Simulation summary

We ran GGA-PBEsol on Rb2GeBr4 (space group I4/mmm, no. 139) and found that its computed VBM–CBM gap is 1.04 eV.
We ran r²SCAN on InAlNSb (space group P3m1, no. 156) and found that its DOS within ~0.2 eV of EF is 0.190 states/eV per atom.
We ran PBEsol+DMFT on Ti2AlCN2 (space group I4mm, no. 107) (at a pressure of 8 GPa) and found that its long-time d-shell moment in the paramagnet (maximum over sites) is 0.061 Bohr magnetons, its highest instantaneous on-site magnetic moment of the d electrons is 1.461 Bohr magnetons and its quasiparticle mass enhancement is 1.121.
We ran LDA on HfScIr2 (space group P4_2/mmc, no. 131) (under uniaxial strain of +3.6% in the [100] direction) (remark: doubtful: the cells may differ in a second way, such as a distortion that only some of them made, so their differences needn't come from the stated change) and found that its DOS within ~0.4 eV of EF is 0.581 states/eV per atom.
When MgZrO3 (space group P4mm, no. 99) is calculated with r²SCAN, the electron effective mass is 0.46 m_e.
We ran r²SCAN on Ni4B3 (space group Pnma, no. 62) (at a pressure of 6 GPa) and found that its longest Ni–X distance (X = first-shell neighbor) is 2.590 angstrom and its volumetric change is -2.038 %.
When CoCu (space group P3m1, no. 156) (at a pressure of 2 GPa) is calculated with LAK, the net magnetic moment μ is 0.88 Bohr magnetons per atom.
When PdTa2Ge2 (space group C2/m, no. 12) (at the lattice parameters of NiTa2Ge2) is calculated with r²SCAN, the DOS within ~0.2 eV of EF is 0.244 states/eV per atom.
When VSn3Se8 (space group P-3m1, no. 164) ((0001)-plane biaxial strain: -2.25%, cell clamped out of plane) is calculated with r2SCAN+D3(BJ), the net magnetic moment μ is 0.09 Bohr magnetons per atom.
When TiSn3SSe7 (space group P3m1, no. 156) is calculated with HSE06+D3, the a-axis length is 3.730 angstrom, the lattice constant c is 25.11 angstrom, the volumetric mass density is 5.428 g/cm^3, the average distance from each atom to its closest neighbor is 2.638 angstrom, the minimum first-shell distance around Se is 2.586 angstrom and the longest Se–X distance (X = first-shell neighbor) is 2.678 angstrom.
When MnCo4Te6 (space group R-3, no. 148) ((0001)-plane biaxial strain: -3%, cell clamped out of plane) is calculated with GGA-PBEsol (remark: not the ground state), the DOS within ~0.4 eV of EF is 0.793 states/eV per atom, the spin polarization around the Fermi energy is -12.78 %, the largest local magnetic moment (spin contribution) is 2.443 Bohr magnetons, the energy relative to the unstrained structure is 26.98 meV/atom and the half-trace of the in-plane stress tensor (compression negative) is -8.168 GPa.
When GaAlSe2 (space group P-6m2, no. 187) (under biaxial strain of -1% in the (0001) plane) is calculated with HSE06+D3, the computed VBM–CBM gap is 2.04 eV.